{"formula": "(11-20) LaYCu2O4 surface", "sg": "P-3m1", "case": "film thickness 9.2 Å", "xc": "HISS+SOC", "EA [eV]": 1.15}
{"formula": "(11-20) HgZn2S2Se surface", "sg": "R3m", "case": "film thickness 5.9 Å", "xc": "r2SCAN+D3(BJ)", "EA [eV]": 3.95}
{"formula": "Bi2Sb3GaTe9", "sg": "Cm", "case": "isolated sheet, 1 ML", "xc": "rVV10", "remark": "doubtful", "EA [eV]": 4.97}
{"formula": "(11-20) RaCa2As2 surface", "sg": "P-3m1", "case": "film thickness 4.9 Å", "xc": "HISS", "EA [eV]": 2.13}